Calculated properties

According to hybrid DFT (HSE06), a Cl–C defect pair (Cl(C)–C(i)) in 4H-SiC [P63mc] (on the hexagonal site of C, net spin 1 μB at charge 0 and 0 μB at charge -1) (remark: it has rearranged away from the named sites; such energies were too low in their lab check) has a vertical absorption energy for exciting an electron from the defect at charge -1 to the conduction band of 0.68 eV and a vertical luminescence energy for valence-band hole capture, initial defect charge -1 of 2.46 eV. At the PBEsol on HSE06 geometries level, an As–Sn defect pair (As(Ga)–Sn(Ga)) in zinc-blende GaAs (charge 0, spin 1/2, about Cs symmetry, nucleus: As with 4 Ga at 2.44 to 2.45 Å, 5.56 Å from the atom with the most spin) shows a quadrupole coupling constant e²qQ/h of ⁷⁵As of -11.0 MHz and a spin density integrated over the atom's Voronoi cell of 0.013 electrons. At the RPBE on r2SCAN+rVV10 geometries level, a Pca2_1 Hf0.5Zr0.5O2(111) ferroelectric capacitor with Pt(111) electrodes under short-circuit boundary conditions (6 cation planes thick, ordered alloy, fcc Pt strained to fit the film, abrupt single-domain model, polarization counted from cubic fluorite, with Ta in place of all the outermost cations and 1/2 O added for each outermost cation at its top interface, polarized away from the top interface) (remark: not checked against measurements; an electrode reconstructed; an electrode reconstructed in the reference capacitor) shows a Δ(E_CBM − EF) at the top interface relative to the stoichiometric termination of -0.55 eV. According to B3LYP-D4/C-PCM, the second transition state in the aqueous cleavage of the Si-N bond of SiF3-NHCH3 (a cluster model of SiCN) by H3PO4 (3 further explicit waters, etchant at 1 mol/L, associative path; at this point: 2 H transfers) has a Si–N(leaving group) distance of 1.736 Å and an imaginary frequency magnitude of 521 cm⁻¹. According to r2SCAN+rVV10, a surface Ta atom (bonded to 5 N, and to F of the adsorbate; 0.6 Å below the adsorbate-free surface's top heavy atom; one of 2 alike) beside intact adsorbed BF3 on distorted form of the adsorbate-free c-TaN(100) surface (coverage 0.65 per nm²) (remark: the thin slab distorts; the surface is metastable, as it has a lower form) has a min. Ta-N bond distance of 2.19 Å, a maximum bond distance r_max(Ta–N) of 2.34 Å and a Ta–F(ads) bond length of 2.22 Å. At the DFT (r2SCAN) level, a Zn atom (bonded to 4 O; 3.27 Å from the defect) at an O vacancy holding one H (charge -1; as H on metal; the missing O was bonded to 2 In and 1 Zn; nearest metals In at 1.8 Å, In at 1.9 Å, Zn at 2.2 Å, Ga at 3.3 Å and Zn at 3.5 Å) in a-InGaZnO4 (cooling rate 3 K/ps) (remark: not checked against measurements; a learned potential made the glass; it may ionize in a larger cell; metals trap two of the electrons, and in HSE06 such forms are almost never as stable as charge +1; without the cell's charged background, about 0.2 eV higher per unit of positive charge; with the core hole its sign may differ) shows an initial-state Zn 1s core-level binding energy shift relative to the Zn average in the defect-free film of 0.10 eV and a defect-induced initial-state shift in the Zn 1s binding energy of the same atom of -0.01 eV. According to ωB97M-V/SMD//B3LYP-D4, the first transition state in the aqueous cleavage of the Si-N bond of Si(NH2)2(OH)-NH2 (a cluster model of silicon nitride) by HF with HCl (3 further explicit waters, etchant at 1 mol/L, its parts already together, associative path; at this point: Si-O forms) has a Si(central)–N(leaving) Wiberg index of 0.57, an IAO net charge q(Si) of the central atom of 1.85 e, an IAO partial charge of the leaving nitrogen atom of -0.80 e and a Si-O WBO (bond being formed) of 0.06. At the RPBE on r2SCAN geometries level, amorphous Ru46W28N26 with one W atom replaced by Ag (mean over sites) (remark: not checked against measurements; a learned potential made the glass; some hops end in hardly any well; only 2 sites gave a value; sites were chosen for an easy hop of the host's atom) shows an energy barrier for hopping into an adjacent W vacancy of 0.96 eV and a Q − Q_self for the vacancy hop, with W as the self-diffusing atom (barrier difference less binding) of -0.12 eV. At the LDA on r2SCAN+rVV10 geometries level, a short-circuited metal-insulator-metal stack (metal: Au(111), insulator: wurtzite Ga0.67Sc0.33N(0001)) (8 cation planes thick, ordered alloy with zigzag chains of the rarer cation, fcc Au strained to fit the film, abrupt single-domain model) (remark: the same calculation in r2SCAN+rVV10 missed its lab check; includes any change in the interface's bonding) shows a ΔΦB for electrons (P away from electrode − P toward electrode) of 0.50 eV. According to ωB97M-V/SMD//B3LYP-D4, Si-Si bond cleavage in Si(SiH3)(OH)2-SiH3 (a cluster model of silicon) by F⁻ in aqueous solution (1 further explicit water, etchant at 1 mol/L, associative path) (remark: this method missed its lab check; with so few waters the barrier may be far off) has a Gibbs free energy barrier at 25 °C (largest rise from the reactants or any preceding minimum) of 15.7 kJ/mol and a log10 of the reaction rate per bond in 1/s from the Eyring equation at 25 °C with 1 M etchant of 10.0. According to r2SCAN+rVV10, the band of the umbrella of CH3 bonded to Si (3 modes per cell) at the reacting site after the step SiMe3(NMe2) → SiMe3* + NMe2* on bare hexagonal-structure La2O3(0001) slab (1.2 nm² cell) (remark: such values missed their lab check in r2SCAN+rVV10; the product may have lower forms) has a lowest harmonic frequency in the band of 1267 cm⁻¹, a max. harmonic freq. in the band of 1279 cm⁻¹, a harmonic IR band position for out-of-plane polarization of 1277 cm⁻¹ and a harmonic frequency ω as probed by a surface-parallel IR field of 1269 cm⁻¹. According to r2SCAN on r2SCAN+rVV10 geometries, intact adsorbed HfI4 on clean Ge(100)-p(2×2) surface with asymmetric dimers (coverage 0.78 per nm²) has an E_vac(with adsorbate) − E_vac(without adsorbate) of -0.11 eV. According to PBEsol ΔSCF on HSE06 geometries, an O atom (bonded to 2 Si at 1.61 to 1.64 Å with an angle of 158°; 2.2 Å from the defect's centre; at the Si0.75Ge0.25/SiO2 interface at the channel's lower face) at a Si dangling bond (backed by two Ge and one O) with added S (charge -1; 0.9 Å into the amorphous SiO2 from the Si0.75Ge0.25/SiO2 interface at the channel's lower face) in a stack of HfO2/SiO2 on Si0.75Ge0.25(001) strained to Si (remark: atoms' shifts narrowly missed their lab check; one small model of the interface; the alloy is an ordered stand-in) has an O 1s BE shift vs. the same atom without the defect of -0.49 eV, an O 1s binding-energy shift excluding final-state screening, vs. the same atom with no defect of -0.44 eV and a final-state relaxation contribution to the O 1s BE shift vs. the same atom with no defect of -0.05 eV. According to DFT (PBEsol), a C–Re defect pair (C(S)–Re(Mo)) in molybdenite (MoS2) [P63/mmc] (2H polytype, at the measured lattice, charge 0, Cs symmetry, local vibrational mode: the 3rd highest of 3) has an ω_harm of 581 cm⁻¹. At the RPBE ΔSCF on r2SCAN+rVV10 geometries level, a surface Pt atom (bonded to 9 Pt, and to C of the adsorbate; 1.0 Å below the adsorbate-free surface's top heavy atom) beside the adsorbed product of the step RuCp2 → C10H9Ru* + H* (RuCp2 dissociates at a C-H bond of a ring) on Pt(111), with a quarter layer of O in fcc hollows (2×2) (coverage 0.94 per nm²) (remark: its lab check passed, but had no case like this; the program warned about the relaxation's electronic state; the product may have lower forms) shows an EB(Pt 4f7/2) (EF = 0, calibrated to one experimental line) of 71.68 eV and a Pt 4f7/2 binding energy shift relative to the substrate peak of 0.62 eV. At the r2SCAN+rVV10 level, the etch step HCl(g) → Cl (on 1 In) + H (on 1 P) (HCl splitting its H-Cl bond, starting over In and P) on bare InP(110) slab (1.47 nm² cell) (remark: not checked against measurements) shows an E_ads = E(surface + reactant) − E(surface) − E(reactant) of -0.37 eV, an energy of the product state with respect to the non-interacting reactants of -1.37 eV and an energy of the same dissociation from the separated reactants to its lowest product found, which may be bonded otherwise than in the equation of -1.52 eV. At the hybrid DFT (HSE06) level, Hf replacing Cd (Hf(Cd)) in ordered Mg0.75Cd0.25Te [P-43m] (an ordered alloy) (remark: spin-orbit coupling matters here, and is left out; less sure for a partly filled d or f shell; the host's gap may be too narrow) shows a (+1/+2) CTL above the VBM of 1.38 eV, a (+1/+2) CTL below the CBM of 1.37 eV, a (0/+1) CTL above the VBM of 2.32 eV and a (0/+1) CTL below the CBM of 0.43 eV. According to HSE06 ΔSCF on r2SCAN geometries, an O atom (neighbours Ga at 1.83 Å (which has 4 O), Ga at 1.92 Å (5 O), In at 2.40 Å (6 O)) in amorphous mixed oxide of indium, gallium and zinc in the atomic proportions 2:3:1 (defect-free, quenched sample 4) (remark: not checked against measurements; a learned potential made the glass) has a ΔBE(O 1s) relative to the O mean in the defect-free film of -0.27 eV. At the RPBE//rev-vdW-DF2 level, CH3O on the (0001) face of ruthenium precovered by N,N′-dimethylacetamidinate at 3.1 per nm² (1.59 nm² cell, Me-amd: N,N'-dimethylacetamidinate) (remark: the same calculation in rev-vdW-DF2 missed its lab check on clean surfaces; the clean surface's cell may differ in width) shows an adsorption energy difference from the bare surface (positive if weaker) of 1.40 eV. At the r2SCAN+rVV10 level, the reaction Si-O-H* + SiMe3(NMe2) → Si-O-SiMe3* + HNMe2 (next cycle's ligand exchange; following O-H* + SiCl4 → O-SiCl3* + HCl and then O-SiCl3* + H2O → O-SiCl2(OH)* + HCl and then O-SiCl2(OH)* + H2O → O-SiCl(OH)2* + HCl and then O-SiCl(OH)2* + H2O → O-Si(OH)3* + HCl; the grafted Si is bonded to one O of the surface) on α-cristobalite SiO2(101) with 4.9 single silanols per nm² (1.63 nm² cell) shows a highest occupied orbital energy E_HOMO of the reacted slab (vacuum level at zero, any gaseous product desorbed) of -7.21 eV, a vacuum-referenced LUMO level of the slab after the step and desorption of any gaseous product of -1.56 eV and a change in outward dipole moment per cell from the pre-reaction to the post-reaction surface (any gaseous product removed) of -0.16 e Å. According to r2SCAN+rVV10 on rev-vdW-DF2 geometries, an ordered monolayer of the carboxylic acid C7H5F9O2 (R-COOH → RCOO* + H*, R = 1H,1H,2H,2H-perfluorohexyl, H* on a surface anion) on bare rutile TiO2(110) (2.09 molecules per nm², 2 per cell) (remark: not checked against measurements; sensitive to the slab's thickness) has an average reaction energy per adsorbate (uncoated surface and gas as reference, negative = favourable) of -2.62 eV. At the r2SCAN+rVV10 level, a loss peak (mostly the Si-H stretch of SiH bonded to three Si) in the infrared difference spectrum (after less before, reacting groups only, field normal to the surface, 20 cm-1 line width) of the step B2H6(g) → BH3* + BH3(g) (at two neighbouring top atoms (bare Si and bare Si)) on Si(111) with adsorbed H covering the rest of the surface (1.2 nm² cell) (remark: not checked against measurements; the product may have lower forms) shows an IR band strength lost per cell, taken as that of one line with the same peak amplitude of 28 km/mol. At the LAK on r2SCAN geometries level, an In atom (bonded to 4 O; to 6 O without the defect; 3.59 Å from the defect) at an O vacancy holding two H (charge 0; as two H on metals; the missing O was bonded to 2 In and 2 Ga; nearest metals Ga at 1.6 Å, Ga at 1.9 Å, In at 2.9 Å, In at 3.4 Å and In at 3.5 Å) in amorphous mixed oxide of indium, gallium and zinc in the atomic proportions 3:2:1 (remark: such values missed their lab check, which had only other elements; a learned potential made the glass; includes a lasting rearrangement of the glass) shows a ¹¹⁵In quadrupolar coupling constant C_Q of 247 MHz. At the LC-ωPBE-D3(BJ)/SMD//B3LYP-D4 level, the aqueous oxidation of the Si-Si bond of Si(OH)3-SiH2PH2 (a cluster model of phosphorus-doped silicon) by HO2⁻ (3 further explicit waters, etchant at 1 mol/L, multistep oxidation) (remark: this method missed its lab check) shows a Gibbs free energy barrier at 25 °C (largest rise from the reactants or any preceding minimum) of 69.4 kJ/mol and a log10 of the reaction rate per bond in 1/s from the Eyring equation at 25 °C with 1 M etchant of 0.6.